DFT results

We ran HISS on hexagonal CdCaPH(11-20) surface (space group P63mc) (6.3 Å slab) and found that its E_vac − E_VBM is 5.14 eV. When the (11-20) surface of NaLiTa2S4 (space group P-3m1) (8.3 Å film) is calculated with r2SCAN, the E_vac − E_VBM is 3.75 eV.